According to LDA (VWN), ScGe₂ (Cmcm, No. 63) has a DOS within ~0.2 eV of EF of 0.420 states/eV per atom.
At the r2SCAN+D3(BJ)-ATM level, Ti₂Rh (I4/mmm, No. 139) ((100) in-plane biaxial strain of +1%) shows a DOS within ~0.2 eV of EF of 0.439 states/eV per atom, a Fermi-surface average of vF of 4.300 10⁵ m/s, a total energy per atom referenced to zero strain of 3.088 meV/atom and a mean in-plane stress (negative in compression) of 3.219 GPa.
According to GFN1-xTB (tight binding), AgCu2I4 (P-42m) (-2.4% biaxial strain in the (001) plane) (remark: doubtful: the average over energy may be far from the value at the Fermi level itself, and can even change the other way) has a DOS within ~0.2 eV of EF of 1.114 states/eV per atom.
At the LDA (VWN) level, AuSn₂In (I4/mmm, No. 139) shows a DOS within ~0.2 eV of EF of 0.410 states/eV per atom.
At the DFT-HSE06 level, Mo₂Si₃C₅ (R3m, No. 160) ((0001) in-plane biaxial strain of +2%) shows a DOS within ~0.2 eV of EF of 0.223 states/eV per atom, a total energy per atom referenced to zero strain of 12.57 meV/atom and a mean in-plane stress (negative in compression) of 9.094 GPa.
At the DFT-HSE06 level, CrRh₂ (P6₃/mmc, No. 194) shows a DOS within ~0.2 eV of EF of 0.537 states/eV per atom, a G_Hill of 158.1 GPa, a Hill-averaged Young's modulus of 399.1 GPa, a single-crystal elastic constant C11 of 579.5 GPa, a single-crystal elastic constant C12 of 183.2 GPa and a single-crystal elastic constant C13 of 120.7 GPa.
At the PBEsol+SOC level, TiAu₅ (Cmmm, No. 65) shows a DOS within ~0.2 eV of EF of 0.758 states/eV per atom, a largest local magnetic moment (spin contribution) of 0.433 Bohr magnetons and a highest atom-resolved orbital moment mL in absolute value of 0.017 Bohr magnetons.
At the r2SCAN+rVV10 level, NbZnI₄ (C2/m, No. 12) shows a DOS within ~0.2 eV of EF of 0.736 states/eV per atom.
According to mBEEF, MoCo₅ (P6̄2m, No. 189) (remark: doubtful) has a DOS within ~0.2 eV of EF of 1.023 states/eV per atom, a spin polarization near EF of -38.67 % and a largest local magnetic moment (spin contribution) of 1.543 Bohr magnetons.
According to DFT-PBEsol, Ca₂MgPd₂ (Immm, No. 71) ((001) in-plane biaxial strain of +2.4%) has a DOS within ~0.2 eV of EF of 0.425 states/eV per atom, a total energy per atom referenced to zero strain of 9.235 meV/atom and a mean in-plane stress (negative in compression) of 2.703 GPa.
At the AM05 level, NbCoGa₂ (P4/mmm, No. 123) shows a DOS within ~0.2 eV of EF of 0.541 states/eV per atom, a Fermi-surface average of vF of 3.981 10⁵ m/s, a spin polarization near EF of 13.70 % and a largest local magnetic moment (spin contribution) of 0.358 Bohr magnetons.
According to DFT-HSE06, NbSi₄C₅ (P3m1, No. 156) has a DOS within ~0.2 eV of EF of 0.244 states/eV per atom.